We ran rVV10 on Mg₄YPt₅ (P4/mmm) and found that its density of states within about 0.4 eV of the Fermi level is 0.316 states/eV per atom.

When a neutral zinc-site vacancy in V₂Pt₉Zn (P4/mmm) (periodic cell with 48 atoms) is calculated with r²SCAN+D3(BJ)-ATM, the density of states within about 0.4 eV of the Fermi level is 0.813 states/eV per atom, the spin polarisation near the Fermi level is 33.31 %, the net spin moment of the cell is 6.881 μB and the largest spin moment on one atom is 1.361 μB.